initially adsorbate-free Al(111) slab with O added at an areal density of 4.8 nm⁻², recoil ejection of Al from the surface, Al launched straight out along the surface normal, 8×Al-Al + 2×Al-O bonds, 0.70 Å under the highest atom, A = 0.83 nm², T = 0 K by r²SCAN molecular dynamics (remark: not checked against measurements) => estimated residual outward kinetic energy of Al after escape, for a recoil energy of 6.754 eV 0.12 eV, estimated residual outward kinetic energy of Al after escape, for a recoil energy of 9.012 eV 2.58 eV